Simulation summary

With r2SCAN, we obtain for hydrogen trapped by the tantalum vacancy in Ta₂C (space group P3̄m1, no. 164) (H next to 3 Ta) a ħω_min of the three H normal modes (frozen host) of 124 meV, a second-lowest of the three local vibrational mode energies of H (host atoms fixed) of 142 meV and a vibrational quantum hν of H in a rigid host (stiffest of three modes) of 142 meV.
Calculations on interstitial hydrogen in Co (space group Fm3̄m, no. 225) (ferromagnetic, most stable site, H next to 6 Co) with RPBE yield a ħω_min of the three H normal modes (frozen host) of 105 meV, a second-lowest of the three local vibrational mode energies of H (host atoms fixed) of 105 meV and a vibrational quantum hν of H in a rigid host (stiffest of three modes) of 105 meV.
With r2SCAN, we obtain for H trapped at a vacancy of Ni in Ni3Al (space group Pm-3m) (H next to 5 Ni) (remark: run without spin, though r2SCAN would give the crystal moments) a ħω_min of the three H normal modes (frozen host) of 82 meV, a second-lowest of the three local vibrational mode energies of H (host atoms fixed) of 117 meV and a vibrational quantum hν of H in a rigid host (stiffest of three modes) of 117 meV.
Calculations on interstitial hydrogen in TiAl₃ (space group I4/mmm, no. 139) (most stable site, H next to 1 Ti and 4 Al) with r2SCAN yield a ħω_min of the three H normal modes (frozen host) of 80 meV, a second-lowest of the three local vibrational mode energies of H (host atoms fixed) of 80 meV and a vibrational quantum hν of H in a rigid host (stiffest of three modes) of 186 meV.
Calculations on interstitial H in Ir (space group Fm-3m) (another low site, H next to 4 Ir, 1.67 Å from the nearest ideal Ir site) with r2SCAN yield a ħω_min of the three H normal modes (frozen host) of 163 meV, a second-lowest of the three local vibrational mode energies of H (host atoms fixed) of 163 meV and a vibrational quantum hν of H in a rigid host (stiffest of three modes) of 163 meV.
Calculations on hydrogen trapped by the oxygen vacancy in RuO₂ (space group P4₂/mnm, no. 136) (H next to 3 Ru and 1 O) with r2SCAN (remark: run without spin, though r2SCAN would give the crystal moments) yield a ħω_min of the three H normal modes (frozen host) of 89 meV, a second-lowest of the three local vibrational mode energies of H (host atoms fixed) of 118 meV and a vibrational quantum hν of H in a rigid host (stiffest of three modes) of 158 meV.
With r2SCAN, we obtain for interstitial H in TiSi2 (space group Cmcm) (most stable site, H next to 2 Si and 2 Ti) a ħω_min of the three H normal modes (frozen host) of 103 meV, a second-lowest of the three local vibrational mode energies of H (host atoms fixed) of 127 meV and a vibrational quantum hν of H in a rigid host (stiffest of three modes) of 160 meV.
With r2SCAN, we obtain for interstitial hydrogen in RhAl (space group Pm3̄m, no. 221) (most stable site, H next to 2 Rh) a ħω_min of the three H normal modes (frozen host) of 46 meV, a second-lowest of the three local vibrational mode energies of H (host atoms fixed) of 46 meV and a vibrational quantum hν of H in a rigid host (stiffest of three modes) of 256 meV.